Compound  System  Method  Remark  Result
the aqueous cleavage of the Sn-O bond of Sn(OH)3-OGa(OH)2(H2O) (a cluster model of an oxide of In, Ga, Zn or Sn, such as IGZO or ITO) by acid hydrolysis with H3O⁺  3 further explicit waters, etchant at 1 mol/L, hydrolysis  ωB97M-V/SMD//B3LYP-D4  this method missed its lab check; includes the metal's uptake of water; the metal may hold too few waters; forms with a further bridge, which can be much lower, were left out  ΔE_elec of the reactant complex vs. separated reactants -152.5 kJ mol⁻¹; electronic energy of the transition state relative to the separated reactants (Sn-O breaks and H transfer) -103.5 kJ/mol; electronic energy of the product complex relative to the isolated reactants -136.2 kJ mol⁻¹
the aqueous cleavage of the Si-N bond of Si(NHSiH3)2F-NHSiH3 (a cluster model of silicon nitride) by H2O2 (keeping its O-O bond)  3 further explicit waters, etchant at 1 mol/L, associative path  ωB97M-V/SMD//B3LYP-D4  this method missed its lab check  ΔE_elec of the reactant complex vs. separated reactants -29.9 kJ mol⁻¹; electronic energy ΔE of transition state 1 (hydrogen transfer and Si–O bond formation) referenced to the free reactants -4.9 kJ mol⁻¹; electronic energy of formation of the first intermediate (adduct) from the isolated reactants -5.4 kJ mol⁻¹; electronic energy change from the isolated reactants to transition state 2 (hydrogen transfer) -5.2 kJ mol⁻¹; electronic energy ΔE of intermediate 2 (adduct) referenced to the free reactants -45.7 kJ mol⁻¹; relative electronic energy of intermediate 3 (adduct, separated reactants as zero) -44.2 kJ mol⁻¹
water-induced Si–Ge bond scission in aqueous SiH2(OH)-GeH3 (a molecular model of SiGe)  +3 explicit H2O, pure H2O, associative  ωB97M-V/SMD//B3LYP-D4  this method missed its lab check  ΔE_elec of the reactant complex vs. separated reactants -30.7 kJ mol⁻¹; ΔE_el(separated reactants → TS1, Si–O formation + 2 H transfers) 45.0 kJ mol⁻¹; electronic energy of formation of the first intermediate (adduct) from the isolated reactants 39.7 kJ mol⁻¹; relative electronic energy of TS2 (Si-Ge scission, separated reactants as zero) 42.5 kJ mol⁻¹; relative electronic energy of the second intermediate (bond cleaved, new group at the center, separated reactants set to zero) 16.6 kJ mol⁻¹; ΔE‡ of TS3 for 2 H transfers, measured from the separated reactants 32.9 kJ mol⁻¹
water-induced Si–Ge bond scission in aqueous SiH2(OH)-Ge(GeH3)3 (a molecular model of SiGe)  microsolvated by 3 additional waters, in pure water, direct adduct-free channel  ωB97M-V/SMD//B3LYP-D4  this method missed its lab check  ΔE_elec of the reactant complex vs. separated reactants -40.3 kJ mol⁻¹; electronic energy of the first transition state relative to the separated reactants (Si-O forms, Si-Ge breaks and H transfer) 27.6 kJ/mol; intermediate's electronic energy (after bond scission and attachment of a new group to the center) referenced to the reactants at infinite separation -9.2 kJ mol⁻¹; electronic energy change from the isolated reactants to transition state 2 (hydrogen transfer) 5.3 kJ mol⁻¹; electronic energy of the product complex relative to the isolated reactants -110.4 kJ mol⁻¹